When zinc bichromate (#4) is calculated with r2SCAN shifted to the HSE06 gap, the direct absorption onset at α = 1 μm⁻¹ is 3.92 eV, the calculated absorption onset relative to the band gap is 0.02 eV, the direct absorption onset at α = 10 μm⁻¹ is 4.04 eV, the direct absorption coefficient at 589 nm is 0.00 per μm and the ideal solar cell efficiency for a 0.5 μm thick absorber with direct absorption only is 0.1 %.
We ran r2SCAN shifted to the HSE06 gap on NiAl2S4 (#91) and found that its direct absorption onset at α = 1 μm⁻¹ is 2.90 eV, its calculated absorption onset relative to the band gap is 0.22 eV, its direct absorption onset at α = 10 μm⁻¹ is 3.18 eV, its direct absorption coefficient at 589 nm is 0.00 per μm and its ideal solar cell efficiency for a 0.5 μm thick absorber with direct absorption only is 5.5 %.